BiCoO(AsO4) (space group P-1) was studied in PBEsol+DMFT at 600 K, where its relative spectral weight of the magnetic ions at the poorer edge of that gap equals 7 %. Within PBEsol+DMFT at 600 K, Ca2FeO4 (space group Pbca) (double counting: following, kelvin: 600) is found to have a relative spectral weight of the magnetic ions at the poorer edge of that gap of 0.0 %. KNa2Ni3O6 (space group C2/m) (double counting: following, kelvin: 600) was studied in PBEsol+DMFT at 600 K, where its relative spectral weight of the magnetic ions at the poorer edge of that gap equals 0.0 %. BaDy2NiO5 (space group Immm) was studied in PBEsol+DMFT at 600 K (remark: 4f levels left out), where its relative spectral weight of the magnetic ions at the poorer edge of that gap equals 0.0 %. Sr2CrRuO6 (space group I4/m) (double counting: following, kelvin: 600) was studied in PBEsol+DMFT at 600 K, where its relative spectral weight of the magnetic ions at the poorer edge of that gap equals 47 %. MnTcO3 (space group R3c) (double counting: following, kelvin: 600) was studied in PBEsol+DMFT at 600 K, where its relative spectral weight of the magnetic ions at the poorer edge of that gap equals 68 %. Sr3Fe2O5Br2 (space group I4/mmm) (double counting: following, kelvin: 600) was studied in PBEsol+DMFT at 600 K, where its relative spectral weight of the magnetic ions at the poorer edge of that gap equals 45 %. TlVI3 (space group P63/mmc) (double counting: following, kelvin: 600) was studied in PBEsol+DMFT at 600 K, where its relative spectral weight of the magnetic ions at the poorer edge of that gap equals 70 %. Tl2MnO4 (space group C2/m) (double counting: following, kelvin: 600) was studied in PBEsol+DMFT at 600 K, where its relative spectral weight of the magnetic ions at the poorer edge of that gap equals 0.0 %. Li2FeO3 (space group C2/m) (double counting: following, kelvin: 600) was studied in PBEsol+DMFT at 600 K, where its relative spectral weight of the magnetic ions at the poorer edge of that gap equals 47 %. Within PBEsol+DMFT at 600 K, K2ZnMn2O7 (space group P-42_1m) (double counting: following, kelvin: 600) is found to have a relative spectral weight of the magnetic ions at the poorer edge of that gap of 57 %. Within PBEsol+DMFT at 600 K, Na2NiIO6 (space group C2/c) is found to have a relative spectral weight of the magnetic ions at the poorer edge of that gap of 47 %. Li2FeBr4 (space group Cmmm) was studied in PBEsol+DMFT at 600 K, where its relative spectral weight of the magnetic ions at the poorer edge of that gap equals 92 %. K6TcAs3O (space group P63mc) (double counting: following, kelvin: 600) was studied in PBEsol+DMFT at 600 K, where its relative spectral weight of the magnetic ions at the poorer edge of that gap equals 0.0 %. NaMnRuBr6 (space group P312) (double counting: following, kelvin: 600) was studied in PBEsol+DMFT at 600 K, where its relative spectral weight of the magnetic ions at the poorer edge of that gap equals 76 %. Within PBEsol+DMFT at 600 K, Mn4O7 (space group R-3) is found to have a relative spectral weight of the magnetic ions at the poorer edge of that gap of 60 %.